Simulation summary

The (100) surface of cubic BeHg3Te4 (P-43m) was studied in r²SCAN+rVV10, where its surface energy σ equals 0.27 J m⁻².